ωB97M-V//ωB97X-D3(BJ) predicts that the gas-phase abstraction RuH2(PF3)4 + OH → RuH(PF3)4 + H2O (remark: this method missed its lab check on transition metals' reaction enthalpies) has a 298 K reaction enthalpy of -164.4 kJ/mol, a molar Gibbs energy change on reaction at 100 °C and a pressure of 1 bar of -167.9 kJ/mol, a molar Gibbs energy change on reaction at 200 °C and a pressure of 1 bar of -168.7 kJ/mol, a molar Gibbs energy change on reaction at 300 °C and a pressure of 1 bar of -169.4 kJ/mol and a molar Gibbs energy change on reaction at 400 °C and a pressure of 1 bar of -170.0 kJ/mol.